Calculated properties

Formula	Symmetry	Functional	Result
NiNa2Se2	C2/m	r²SCAN	maximum local moment m_max 1.23 μB; spontaneous magnetization 0.00 T; energetic preference for ferromagnetism over the lowest-lying alternative ordering -49 meV per magnetic atom
FeZnCs2O4	I-4	r2SCAN+rVV10	volumetric mass density 5.36 g/cm3; cohesion energy 4.09 eV/atom